Simulation summary

When CePdSb (phase not stated) is measured, the ordered moment is 0.9 μB (for Ce, low temperature). Calculations on CePdSb (space group P63/mmc) with hybrid DFT (HSE06) yield a DOS within ~0.2 eV of EF of 0.255 states/eV per atom, a spin polarisation near the Fermi level of 67.17 % and a maximum spin magnetic moment on a single atom of 1.013 Bohr magnetons. Calculations on hexagonal W2N (space group P6_3/mmc, hexagonal) ((10-10) plane strained biaxially by +3%) with DFT (PBEsol) yield a DOS within ~0.2 eV of EF of 0.577 states/eV per atom, an E_strain of 38.19 meV atom⁻¹ and a half-trace of the in-plane stress tensor (compression negative) of 16.33 GPa. With DFT-LDA, we obtain for tetragonal YCuAu2 (space group I4/mmm, tetragonal) a DOS within ~0.2 eV of EF of 0.493 states/eV per atom and an average Fermi velocity of 7.330 10⁵ m/s. Calculations on orthorhombic Hf2ZnN (space group Cmcm, orthorhombic) with hybrid DFT (HSE06) yield a DOS within ~0.2 eV of EF of 0.286 states/eV per atom. With hybrid DFT (HSE06), we obtain for ZrNbTi2Si4 (space group Pm) a DOS within ~0.2 eV of EF of 0.390 states/eV per atom. Calculations on tetragonal Ca2CuPtN (space group P4/mmm, tetragonal) with mBEEF yield a DOS within ~0.2 eV of EF of 0.090 states/eV per atom. With DFT-LDA, we obtain for tetragonal IrPtCu (space group P4/nmm, tetragonal) a DOS within ~0.2 eV of EF of 0.648 states/eV per atom. Calculations on rhombohedral AuSbSe2 (space group R-3m, rhombohedral) (in the AuIrSe2 lattice) with N12 yield a DOS within ~0.2 eV of EF of 0.094 states/eV per atom.